Simulation summary

baddeleyite (zirconium dioxide), Sn-for-Zr substitution, charge -1, spin 1/2, about C1 symmetry by PBEsol on HSE06 geometries (remark: this charge is never the stable one) → net spin magnetization summed over all O sites 0.50 electrons, net spin magnetization summed over all Sn sites 0.34 electrons, net spin magnetization summed over all Zr sites 0.16 electrons